Calculations on AgAu3Sn2S4Te2 (P1) with B3PW91 (remark: doubtful: it includes the strain energy of another functional's geometry) yield an energy of mixing ΔE_mix (reference states: Ag₂SnS₂Te and Au₂SnS₂Te, both in space group Cmc21) of 41.96 meV/atom.